Computed values

Within DFT-PBEsol, Ca2 O6 Si1 Ti1 (Fm-3m) ((001) plane strained biaxially by +1.5%) (remark: doubtful) is found to have a harmonic average of the effective mass of holes over crystal directions of 1.098 m₀.
scandium tantalum niobium oxide (Sc2TaNbO8) (Immm) was studied in DFT-PBEsol, where its harmonic average of the effective mass of holes over crystal directions equals 2.087 m₀.
alpha-Bi2SeO5 ((100) biaxial strain, ε_∥ = -4.5%, ε_⊥ = 0) was studied in r2SCAN+D3(BJ) (remark: doubtful), where its harmonic average of the effective mass of holes over crystal directions equals 2.395 m₀.
Within DFT (LDA), wurtzite lithium chloride is found to have a harmonic average of the effective mass of holes over crystal directions of 1.263 m₀.
Within DFT-PBEsol, ditantalum pentoxide (Ta2O5) (Cmmm) (+1.5% [100] uniaxial strain) is found to have a harmonic average of the effective mass of holes over crystal directions of 2.181 m₀, a strain energy of 2.398 meV atom⁻¹ and a uniaxial stress (tension positive) of 3.932 GPa.
Cs1 Hg1 Sb1 Se3 (Cmc21) ((100) plane strained biaxially by -2%) was studied in DFT (LDA), where its harmonic average of the effective mass of holes over crystal directions equals 0.391 m₀, its strain energy equals 3.277 meV atom⁻¹ and its average in-plane normal stress (+ tensile, − compressive) equals -0.882 GPa.
ordered Sn0.5Ge0.5C (Cm) was studied in DFT-r2SCAN, where its harmonic average of the effective mass of holes over crystal directions equals 0.368 m₀.
Within DFT-PBEsol, La1 O8 Sb3 (Cm) is found to have a harmonic average of the effective mass of holes over crystal directions of 2.139 m₀.
Within DFT-PBE, alpha-PbO2-type titanium(IV) oxide ((100) plane strained biaxially by +0.75%) is found to have a harmonic average of the effective mass of holes over crystal directions of 1.157 m₀, a strain energy of 0.935 meV atom⁻¹ and an average in-plane normal stress (+ tensile, − compressive) of 2.151 GPa. In experiments on unstrained TiO2 (anatase, I41/amd), the hole mass is 0.8 m_e.
ordered Mg0.5Zn0.5O (Cm) (+4.5% [010] uniaxial strain) was studied in DFT-PBE, where its harmonic average of the effective mass of holes over crystal directions equals 1.101 m₀, its strain energy equals 8.210 meV atom⁻¹ and its uniaxial stress (tension positive) equals 4.687 GPa.
Ge7 Si5 (Cm) was studied in DFT (LDA), where its harmonic average of the effective mass of holes over crystal directions equals 0.125 m₀.
Within DFT-PBEsol, potassium indium tantalum chloride (K4InTaCl12) (R-3m) ((0001) biaxial strain, ε_∥ = +3%, ε_⊥ = 0) is found to have a harmonic average of the effective mass of holes over crystal directions of 2.368 m₀, a strain energy of 1.921 meV atom⁻¹ and an average in-plane normal stress (+ tensile, − compressive) of 0.616 GPa.
Ruddlesden-Popper Sr2ZrO4 (I4/mmm) was studied in DFT-PBEsol, where its harmonic average of the effective mass of holes over crystal directions equals 1.472 m₀.
hexagonal lanthanum sesquioxide (P-3m1) ((10-10) biaxial strain, ε_∥ = +1.5%, ε_⊥ = 0) was studied in r2SCAN+D4 (remark: doubtful), where its harmonic average of the effective mass of holes over crystal directions equals 2.051 m₀.
potassium lanthanum zirconium oxide (KLaZr2O6) (I-42m) ((001) biaxial strain, ε_∥ = -3.6%, ε_⊥ = 0) was studied in DFT-PBEsol, where its harmonic average of the effective mass of holes over crystal directions equals 1.195 m₀, its strain energy equals 45.11 meV atom⁻¹ and its average in-plane normal stress (+ tensile, − compressive) equals -15.48 GPa.
zinc-blende SiGe (F-43m) (-0.75% biaxial strain in the (001) plane) was studied in GLLB-SC, where its harmonic average of the effective mass of holes over crystal directions equals 0.156 m₀.
Within PBE+D3(BJ), ordered In0.5Ga0.5S (P-6m2) is found to have a harmonic average of the effective mass of holes over crystal directions of 0.368 m₀, a G_H of 17.71 GPa, an isotropic Young's modulus in the Voigt–Reuss–Hill (VRH) scheme of 44.78 GPa, an elastic stiffness c11 of 87.40 GPa and an elastic stiffness c12 of 26.78 GPa.
Within DFT-PBEsol, Ba2HfPbO6 (P4/mmm) (-2.4% uniaxial strain along [001]) (remark: doubtful) is found to have a harmonic average of the effective mass of holes over crystal directions of 1.380 m₀.
O2 Sb2 Te1 (R3m) was studied in DFT-PBEsol (remark: doubtful: the gap is so narrow that the bands may be inverted), where its harmonic average of the effective mass of holes over crystal directions equals 0.184 m₀.
Within PBE+D3, indium gallium phosphide (In2GaP3) (Cm) (Cm configuration) is found to have a harmonic average of the effective mass of holes over crystal directions of 0.181 m₀.
ordered MgS0.5Se0.5 (P4/mmm) (under uniaxial strain of +1.5% in the [110] direction, other dimensions fixed) was studied in DFT-PBE, where its harmonic average of the effective mass of holes over crystal directions equals 0.396 m₀, its strain energy equals 1.754 meV atom⁻¹ and its uniaxial stress (tension positive) equals 1.800 GPa.
Within TPSS, Ge1 Sc2 Te4 (Cccm) (remark: doubtful: the gap is so narrow that the bands may be inverted) is found to have a harmonic average of the effective mass of holes over crystal directions of 0.286 m₀.
rhombohedral tetraaluminium tricarbide (R-3m) ((0001) plane strained biaxially by +0.8%) was studied in PW91, where its harmonic average of the effective mass of holes over crystal directions equals 0.712 m₀, its strain energy equals 1.886 meV atom⁻¹ and its average in-plane normal stress (+ tensile, − compressive) equals 3.236 GPa.
Within r2SCAN+D3(BJ), sodium strontium indium phosphide (NaSrIn3P4) (P-43m) is found to have a harmonic average of the effective mass of holes over crystal directions of 0.297 m₀.
Within DFT-PBE, ScGe2SbTe5 (P3m1) (+1% biaxial strain in the (0001) plane, other dimensions held) is found to have a harmonic average of the effective mass of holes over crystal directions of 0.147 m₀.
Within DFT-PBEsol, Ge1 O6 Sn1 Zn2 (R3) is found to have a harmonic average of the effective mass of holes over crystal directions of 2.347 m₀.
hexagonal diamond elemental silicon (P63/mmc) ((10-10) biaxial strain, ε_∥ = +1%, ε_⊥ = 0) was studied in DFT-PBE, where its harmonic average of the effective mass of holes over crystal directions equals 0.256 m₀, its strain energy equals 2.806 meV atom⁻¹ and its average in-plane normal stress (+ tensile, − compressive) equals 2.166 GPa. In the lab, unstrained Si (Fd-3m) shows a hole mass of 0.537 m_e.
Within DFT-PBEsol, antifluorite dirubidium sulfide (Fm-3m) (remark: doubtful) is found to have a harmonic average of the effective mass of holes over crystal directions of 2.511 m₀.
Within DFT-PBEsol, lutetium indium gallium oxide (LuInGa2O6) (P-3m1) is found to have a harmonic average of the effective mass of holes over crystal directions of 1.978 m₀.
ordered Ge2.5Sn0.5N4 (Pm) was studied in DFT-PBE (remark: doubtful), where its harmonic average of the effective mass of holes over crystal directions equals 5.478 m₀.
Within DFT-PBE, In1 N4 Sb1 Sr2 (C2/m) is found to have a harmonic average of the effective mass of holes over crystal directions of 0.750 m₀.
Within PBE+D3, ordered SnSe1.25S0.75 (Cm) (remark: doubtful) is found to have a harmonic average of the effective mass of holes over crystal directions of 0.748 m₀.